{"formula": "MnGa2Al6", "sg": "P-62m, hexagonal", "case": "uniaxial strain ε = -1% along [0001]", "xc": "r²SCAN", "average lateral strain [%]": 0.195}
{"formula": "TaCu2Al5", "sg": "I4/mmm, tetragonal", "case": "under 6 GPa", "xc": "r²SCAN", "C33 [GPa]": 152.2, "C44 [GPa]": 116.8, "νH": 0.347, "polycrystalline longitudinal elastic wave velocity vl [km s⁻¹]": 5.836, "polycrystalline transverse sound velocity [km s⁻¹]": 2.825, "Debye temperature from elastic wave velocities [K]": 394.3}
{"formula": "In2Ga5As5Sb2", "sg": "R3m, rhombohedral", "xc": "SevenNet-0 (machine-learned potential)", "C44 [GPa]": 17.70, "νH": 0.317, "Vickers hardness (empirical model) [GPa]": 2.960, "polycrystalline longitudinal elastic wave velocity vl [km s⁻¹]": 3.744, "polycrystalline transverse sound velocity [km s⁻¹]": 1.939, "Debye temperature from elastic wave velocities [K]": 214.8}
{"formula": "scotlandite (PbSO3)", "case": "applied [010]–[100] shear of +3.6%", "xc": "LAK", "directional harmonic mean hole mass ⟨1/mh*⟩⁻¹ [m0]": 2.695, "strain energy [meV atom⁻¹]": 1.806, "shear stress τ [GPa]": 1.077}
{"formula": "Ir5Zn3", "sg": "Cmmm", "xc": "GGA-PBEsol", "N(E) within ~0.2 eV of EF [states/eV per atom]": 1.008}
{"formula": "WFe3Ni4", "sg": "I4/mmm, tetragonal", "xc": "MS-PBEl", "N(E) within ~0.2 eV of EF [states/eV per atom]": 0.546, "spin polarisation near the Fermi level [%]": 10.40, "maximum spin magnetic moment on a single atom [μ_B]": 2.807}
{"formula": "ordered Cs0.75Rb0.25F", "sg": "Im-3m, cubic", "xc": "rev-vdW-DF2", "cell volume per atom [Å3/atom]": 23.1}
{"formula": "Mn14CrCo", "sg": "P4/mmm, tetragonal", "case": "under 16 GPa", "xc": "r²SCAN", "a [Å]": 4.847, "lattice parameter c [Å]": 6.807, "ρ [g/cm^3]": 9.139, "avg. NN distance rNN [Å]": 2.407, "d_min(Cr–first shell) [Å]": 2.423, "longest Cr bond length in the first coordination shell [Å]": 2.430}